Calculated properties

We ran r2SCAN on the (20-21) surface of Fe3Ni (P63/mmc) and found that its work function is 4.6 eV.
We ran r2SCAN on a (010)-oriented surface of LaCo4Al (No. 65) and found that its work function is 2.9 eV.